Al2NP (R3m), (11-20) surface, 6.9 Å film by GGA-PBEsol -> electron affinity 3.95 eV